Calculated properties

At the rev-vdW-DF2 level, the band of the Si-N stretch of N bonded to two C and Si (mixed with the symmetric N-C stretch of CH3 bonded to N; one mode per cell) at the reacting site after the step SiMe3(NMe2) → SiMe3* + NMe2* on bare β-Si3N4(0001) (1.5 nm² cell) (remark: the product may have lower forms) shows a mean internuclear distance r of the bonds taking part in the stretch of 1.713 Å.
At the r²SCAN ΔSCF on r²SCAN+rVV10 geometries level, a C atom (bonded to 3 H and Pt; C-Pt 2.03 Å) of intact adsorbed Pt(MeCp)Me3 on distorted cubic TaN(100) without adsorbates (0.65 nm⁻² coverage) (remark: not checked against measurements; the thin slab distorts; the surface is metastable, as it has a lower form; partly dissociated, with a bond stretched by over 18%; the slab is probably too thin, so it may be 0.4 eV off) shows a C 1s XPS chemical shift vs. C bonded to 3 H and Pt in gas-phase (MeCp)PtMe3 (adsorbate-free surface work function added) of -1.40 eV, an initial-state part of the C 1s shift (relative to C bonded to 3 H and Pt in gaseous Pt(MeCp)Me3, after adding the adsorbate-free surface's work function) of 0.60 eV and a final-state (screening) part of the C 1s shift (relative to C bonded to 3 H and Pt in gaseous Pt(MeCp)Me3, after adding the adsorbate-free surface's work function) of -2.00 eV.
According to harmonic transition-state theory on RPBE//rev-vdW-DF2, the reaction Al(C2H5)3* → Al(C2H5)2* + C2H5* on Al-terminated RuAl(100) precovered with 2.5 Me-amd per nm² (1.61 nm² cell, Me-amd: N,N'-dimethylacetamidinate) (remark: the layer rearranges into a higher form than its reference, and a lower one may exist; may be too fast, as any rise to the separated fragments isn't counted) has a log10 of the reactive sticking probability at 300 °C, assuming no blocking by the layer of -33.4.
According to RPBE//r²SCAN+rVV10, the reaction H* + H* → H2(g) (recombinative desorption) at a threefold atom at the trench's edge and the dimer atom that it bears (In-H and As-H) on otherwise adsorbate-free β2(2×4) InAs(001) (2.96 nm² slab cell) (remark: not checked against measurements) has an overall reaction energy, products separated of -0.29 eV, a reaction energy, final state = products on the surface before desorption of -0.26 eV and a desorption energy of the volatile product of -0.03 eV.
At the r²SCAN level, an O atom (bonded to 4 In; 2.56 Å from the defect) at an O vacancy holding one H (charge +1; as H on metal; the missing O was bonded to 4 In; nearest metals In at 2.0 Å, In at 2.2 Å, In at 2.2 Å, In at 2.3 Å and Ga at 3.3 Å) in amorphous phase of In-Ga-Zn-O with 3:2:1 cation stoichiometry (remark: such values missed their lab check; a learned potential made the glass) shows a C_Q (e²qQ/h) of ¹⁷O of 2.58 MHz and a quadrupole asymmetry parameter η of 0.25.
At the DD-r²SCAN level, V_{Hf} in HfZrO4 [Pc] (M_tot = 1 μ_B at q = -3, M_tot = 0 μ_B at q = -4) (remark: one charge is never the lowest (negative U); the carrier changes its orbital on the way; the host also self-traps holes; from an extrapolated curve; such barriers missed their lab check, and real ones can be far lower) shows a ΔE_b for hole capture, q = -4 (classical, from potential energy curves along the configuration coordinate) of 0.05 eV.
According to B3LYP-D4/C-PCM, the first intermediate in the aqueous cleavage of the Si-O bond of Si(OH)3-OSi(OSiH3)3 (a cluster model of SiO2) by HF with H3O⁺ (3 further explicit waters, etchant at 1 mol/L, its parts already together, associative path; at this point: adduct) has a d(Si–O) for the bond to the leaving group of 1.720 Å, a silicon–fluorine distance in the new bond of 1.726 Å and a new bond–leaving group bond angle of 177 °.
At the ωB97M-V/SMD//B3LYP-D4 level, the aqueous cleavage of the Si-O bond of Si(OSiH3)2(CH3)-OSiH3 (a cluster model of a low-k organosilicate) by water (helped by F⁻) (with 3 extra explicit water molecules and 1 M etchant, via an associative route) (remark: this method missed its lab check) shows a gas-phase electronic contribution to the activation free energy at 25 °C of -46.9 kJ/mol, a zero-point vibrational energy (ZPVE) contribution to the Gibbs energy of activation at 25 °C of 2.8 kJ/mol, a thermal enthalpy contribution to the Gibbs free energy of activation at 25 °C of -8.5 kJ/mol and a ΔG‡ − ΔH‡ at 25 °C (entropic term, −TΔS‡) of 76.8 kJ/mol.
According to r²SCAN+rVV10, one N2 molecule in GeSe glass (static structure, most stable location in one simulation box, center-to-nearest-atom distance in undisturbed glass: 3.34 Å, shortest contact: N···Ge 3.35 Å) (remark: a learned potential made the glass) has a harmonic wavenumber ν̃ of the highest-frequency guest mode in a rigid glass matrix of 2480 1/cm, an ω_harm of the guest (2nd highest mode, fixed host) of 110 1/cm, a 3rd highest harmonic frequency of the guest (host atoms fixed) of 110 1/cm, a 4th largest harmonic wavenumber of the guest species with the host immobilized of 80 1/cm, a 5th largest harmonic wavenumber of the guest species with the host immobilized of 70 1/cm and a 6th largest harmonic wavenumber of the guest species with the host immobilized of 40 1/cm.
At the r²SCAN+rVV10 level, tetragonal (P42/nmc) Hf0.5Zr0.5O2 with uncompensated O vacancies on 3.12% of the O sites (on a (001) polar-phase template at -2% epitaxial strain, in its own energetically favored orientation, one Hf16Zr16O62 quasirandom configuration) shows an effective coordination number of hafnium of 6.5, a mean bond length at Hf sites of 2.130 Å, an effective coordination number of zirconium of 6.4, a mean bond length at Zr sites of 2.152 Å, an effective coordination number of oxygen of 3.3 and a mean bond length at O sites of 2.140 Å.
At the harmonic transition-state theory on rev-vdW-DF2 level, the reaction Ru(CH2CHCHCH2)(PhEt)* + O* → Ru(cyclo[C(CHCH3)CHCHCHCHCH])(CH2CHCHCH2)* + OH* on Ru(0001) precovered with 7.5 O per nm² (1.59 nm² cell, PhEt: ethylbenzene) (remark: this method missed its lab check on clean surfaces' barriers; an adsorbate's ring lies on the surface, and has nearly left its metal; an adsorbed state may be short-lived; the barrier may be far too high, as the path may not begin at the reactant's lowest pose; the barrier may be too low, as DFT didn't follow the whole path; may be too fast, as any rise to the separated fragments isn't counted) shows a log10 of the forward rate coefficient in s⁻¹ per surface site at 200 °C, for unit coverages of the reactants of -0.2, a log10 of the forward rate coefficient in s⁻¹ per surface site at 300 °C, for unit coverages of the reactants of 2.1 and a log10 of the forward rate coefficient in s⁻¹ per surface site at 400 °C, for unit coverages of the reactants of 3.6.
According to r²SCAN, Sb_{In} in InP (M_tot = 1 μ_B at q = +1, M_tot = 0 μ_B at q = 0) (remark: this method missed its lab check) has a trap level E_t − E_v (+/0) of 0.89 eV and a trap depth E_c − E_t (+/0) of 0.14 eV.
At the HSE06 on r²SCAN geometries level, an In atom (bonded to 6 O; 3.03 Å from the defect) at an O vacancy holding one H (charge -1; as H on metal; the missing O was bonded to 1 In and 2 Ga; nearest metals Ga at 1.8 Å, Ga at 2.0 Å, In at 2.4 Å, Ga at 2.8 Å and In at 3.1 Å) in amorphous indium-gallium oxide (2:1 In:Ga) (remark: such values missed their lab check, which had only other elements; a learned potential made the glass; it may ionize in a larger cell; metals trap two of the electrons, and in HSE06 such forms are almost never as stable as charge +1) shows a ¹¹⁵In quadrupolar coupling constant C_Q of -160 MHz.
At the PBEsol (partly with r²SCAN force constants) + T-matrix and Boltzmann transport level, Re_{Si} in zinc-blende SiC (defect charge +1, spin moment 2 μ_B, concentration 1·10²⁰ cm⁻³, neglecting scattering by free electrons and holes) (remark: the same calculation in r2SCAN missed its lab check on dopants that give free carriers; leaves out scattering by the defect's spin or reorientation) shows a κ_L (300 K, defect mass perturbation only) of 165 W/(m K).
According to r²SCAN, an O atom (bonded to 1 In and 2 Ga; 1.99 Å from the defect) at interstitial H (charge -1; as a hydroxyl; nearest metals Ga at 2.5 Å, Ga at 2.6 Å, In at 2.7 Å, In at 3.2 Å and Ga at 3.2 Å) in amorphous indium-gallium oxide (1:2 In:Ga) (remark: such values missed their lab check; a learned potential made the glass; metals trap two of the electrons, and in HSE06 such forms are almost never as stable as charge +1) has a C_Q (e²qQ/h) of ¹⁷O of -4.99 MHz and a quadrupole asymmetry parameter η of 0.74.
According to ωB97M-V/SMD//B3LYP-D4, the oxidation of the Ge-Ge bond in the GeH2(GeH3)-GeH3 cluster (a model for germanium) by H2O2 in the presence of F⁻ in aqueous medium (one-step oxidation by 1 molar preassociated etchant with 3 added explicit waters) (remark: this method missed its lab check; the change with temperature is unreliable; ωB97M-V's barriers for Ge and SiGe are far above those from measured etch rates) has a decadic logarithm of the Eyring–Polanyi rate per bond in s⁻¹ at 80 °C with the pre-formed etchant complex at 1 mol dm⁻³ of -13.3.
According to HSE06 on r²SCAN geometries, cubic BN (F-43m) with Ge/(Ge+N) = 1.56% (1.3×10²¹ cm⁻³) (regular array of uncharged dopant atoms, r2SCAN-optimized cell of the undoped host, site point group 3m, spin-orbit effects omitted) (remark: not checked against measurements; another form is close in energy, and other methods may prefer it) has a doping-induced valence band edge shift (aligned at the host cores) of -0.177 eV, a spectral weight retained by the valence band edge of 84 %, a Ge contribution to the valence band maximum of 1.3 %, a valence band edge spin splitting (minority minus majority) of 0.024 eV, a host-core-aligned shift of the conduction band minimum (CBM) with doping of 0.008 eV and an unfolded weight at the conduction band edge E_c of 98 %.
At the RPBE on rescaled r²SCAN geometries level, a substrate-free layer, 3.04 nm thick, parallel to the (112) plane of tetragonal TaP [I41md] (asymmetric slab of 28 atomic layers, Ta-terminated top surface) (remark: functionals differ widely on its moments) shows a max. site magnetic moment of 0.14 μ_B, a minimum local magnetic moment (negative if antiparallel to the largest) of 0.00 μ_B and a net magnetic moment per 56-atom cell (sum of atomic moments) of 0.28 μ_B.
According to HSE06, B_{i} in orthorhombic GeAsSe [Pnna] (μ_i = μ_i(pure element) for every species) (remark: a lower state may be missing; the guest may have taken a host atom's site; not checked against measurements) has a defect formation energy at mid-gap of 2.03 eV.
At the RPBE level, interstitial F at the metastable form of the coincidence interface of Al3Sc(111) with N-terminated wurtzite AlN(000-1) (one solute atom per 1.16 nm², matched at 4:13 surface cells, rotated by 13.9°, AlN strained by 3.2% and 3.2%) (remark: the same calculation in r2SCAN missed its lab check; an idealized interface, with no sites tried inside the AlN; the clean interface may be only metastable; the conductor would break within itself first; the fracture surfaces are metastable; includes a transfer of charge that parted faces wouldn't have) shows a Rice-Wang embrittlement energy per solute atom, signed negative for embrittlers and positive for cohesion enhancers, solute ending up on the AlN fracture surface of 1.39 eV.
According to HSE06 ΔSCF, an As atom (bonded to 2 Ga at 2.52 to 2.57 Å and 1 As at 2.53 Å; 0.0 Å from the defect's centre; 0.7 Å into the GaAs from the interface) at an As dangling bond (backed by two Ga and one As) (charge -1; 0.7 Å into the GaAs from the interface) in a stack of Al2O3-covered, arsenic-terminated GaAs(001) (remark: atoms' shifts narrowly missed their lab check; one small model of the interface) has an As 3d core-level shift relative to the same atom in the defect-free structure of -1.03 eV.
According to r²SCAN, the Li_{Zn}-F_{i} complex in monoclinic InGaZnO4 [P2/m] (cation-ordered cell, M = 1 μB at charge -1, M = 0 μB at charge -2) (remark: the pair isn't bound at some charges) has a mass-weighted displacement ΔQ between charge states -1 and -2 of 3.48 amu^½ Å and a ΔR_max between charge states -1 and -2 of 0.45 Å.
According to r²SCAN, the Si_{Zr}-Ta_{Zr} complex in monoclinic ZrO2 (charge +1, C1 symmetry, local vibrational mode: the highest of 2, mainly a stretch of O-Si) (remark: its lab check passed, but had no case like this) has a harmonic frequency of 941 1/cm, a harmonic LVM frequency ω with ³⁰Si instead of ²⁸Si as the defect Si atom of 935 1/cm and a harmonic frequency ω with an O atom 1.64 Å away from the defect's Si labeled as ¹⁸O instead of ¹⁶O of 904 1/cm.
According to HSE06, interstitial H near the interface of Si3N4 on the polar faces of GaN (2.5 Å into the GaN from interface 2, the N face, (000-1), of GaN against Si3N4, bonded to 1 N at charge +1, bonded to 2 Ga at charge -1) (remark: one site in one model) has a net spin magnetic moment in charge state -1 of 0.00 μ_B, a d(H–Ga), shortest bond of the H atom, q = -1 of 1.641 Å and an IAO-based partial atomic charge on H at total charge -1 of -0.21 e.
At the G0W0@ωB97X-D3(BJ)//ωB97X-D3(BJ) level, gaseous SnMe3(CH2tBu) (name: trimethyl(neopentyl)tin) (remark: not checked against measurements) shows a BE of occupied level 2 (levels counted from the highest, degeneracies grouped) of 9.9 eV, a BE of occupied level 3 (levels counted from the highest, degeneracies grouped) of 11.5 eV, a BE of occupied level 4 (levels counted from the highest, degeneracies grouped) of 11.9 eV, a BE of occupied level 5 (levels counted from the highest, degeneracies grouped) of 13.0 eV, a BE of occupied level 6 (levels counted from the highest, degeneracies grouped) of 13.6 eV and a BE of occupied level 7 (levels counted from the highest, degeneracies grouped) of 14.0 eV.
At the r²SCAN level, a Ga atom (bonded to 4 O; 3.82 Å from the defect) at interstitial H (charge -1; as a hydroxyl; nearest metals Zn at 2.4 Å, In at 2.5 Å, Zn at 2.7 Å, In at 2.9 Å and In at 3.0 Å) in amorphous phase of In-Ga-Zn-O with 2:1:2 cation stoichiometry (remark: such values missed their lab check; a learned potential made the glass; it may ionize in a larger cell; metals trap two of the electrons, and in HSE06 such forms are almost never as stable as charge +1) shows a ⁷¹Ga quadrupolar coupling constant C_Q of 17.3 MHz and a quadrupole asymmetry parameter η of 0.26.
At the r²SCAN+rVV10 with PBEsol's Born charges and ε∞ level, rutile TiO2 with 1 Be for Ti and 1 W for Ti in 16 formula units (lowest arrangement found, stress-free, space group P1, the ideal rutile cell's axes a ≤ b, single domain at 0 K and fixed strain) (remark: this method missed its lab check; the rutile cell is partly reconstructed; the rutile cell can't hold a distortion that may lower it; the cell is polar, so this may be a frozen ferroelectric's response; undoped rutile TiO2 comes out much too soft) shows a mean zero-frequency dielectric permittivity ε(0) of 122, a static κ along the a axis of 96.2, a static relative permittivity along the b axis of 113 and a static permittivity ε_c of 156.
According to HSE06, the N_{O}-V_{O} complex in monoclinic HfO2 (at O sites with 4 Hf neighbors (average 2.20 Å) and 4 Hf neighbors (average 2.20 Å), spin moment 0 μB in the -1 charge state and 1 μB in the -2 charge state, with the -2 charge state in a metastable structure) (remark: the pair isn't bound at some charges; such values missed their lab check) has a reorganization energy in charge state -1, from the optimized geometry of charge state -2 of 0.77 eV, a HR factor, q = -1, starting at the q = -2 geometry of 20, an energy of the effective phonon mode at charge -1, 1D configuration coordinate for the -1/-2 transition of 29 meV and an energy of the effective phonon mode at charge -2, 1D configuration coordinate for the -1/-2 transition of 28 meV.
According to PBEsol on HSE06 geometries, the Ca_{Al}-Ge_{Al} complex in sapphire (Al2O3) (charge +1, spin 1/2, about C1 symmetry, nucleus: Al with 6 O at 1.84 to 1.98 Å, 1.87 Å from the atom with the most spin) has a ²⁷Al nuclear quadrupole coupling constant (NQCC) of -1.29 MHz and a net spin within the atom's Voronoi cell of -0.003 electrons.
At the spin-polarized r²SCAN+rVV10 on geometries relaxed without spin level, a shorted MIM capacitor with a wurtzite Al0.67Sc0.33N(0001) dielectric and Mo(110) electrodes (8 cation planes thick, ordered alloy with zigzag chains of the rarer cation, bcc Mo strained to fit the film, abrupt single-domain model, with Al in place of the metal of the electrode's first plane at its top interface, at the bottom electrode) (remark: the same calculation in r2SCAN+rVV10 missed its lab check; an electrode reconstructed; includes any change in the interface's bonding) shows a change in electron barrier height on polarisation reversal (pointing away from the electrode minus towards it) of -0.43 eV.
At the rev-vdW-DF2 level, solid Dy(C5Me5)2(allyl) (crystalline molecular solid, I-4 symmetry, primitive-cell Z = 4) shows a mass per unit volume of 1.493 g/cm^3, a lattice constant a of 22.463 Å and a lattice constant c of 8.362 Å.
At the r²SCAN+rVV10 level, Ge-Ce co-doped m-Hf0.5Zr0.5O2 (P21/c), 6.25 cat% Ge and 6.25 cat% Ce (no applied stress, one SQS realization with cell contents Hf14Zr14Ge2Ce2O64) shows an effective coordination number of cerium of 6.5, a mean bond length at Ce sites of 2.240 Å, an effective coordination number of oxygen of 3.2 and a mean bond length at O sites of 2.114 Å.